Simulation summary

RbMoTeO₆ [P312, #149], uniaxial [0001] strain of -1%; HSE06; theoretical band gap 0.00 eV